Calculated properties

[r²SCAN] GaAlBAs3 (space group Imm2), (010) surface, 11.3 Å film: surface energy γ = 0.74 J/m2